DFT results

one adsorbed B atom on an Mo(100) substrate; DFT-PBEsol; distance to the closest Mo atom at the energetically most favorable site 2.22 angstrom; adatom height at the lowest-energy site, relative to the outermost atom of the clean surface 0.73 angstrom; net atomic charge from Bader analysis at the most stable site -0.84 e; absolute Hirshfeld spin moment of the adatom at its most stable site 0.00 μB